Computed values

Calculations on a P substitutional on As (PAs) in zinc blende indium arsenide (uncharged) with r²SCAN (remark: the host's gap nearly or wholly closes in this functional) yield a force constant k of the P–In stretch (4 nearest In atoms) of 5.1 eV/Å².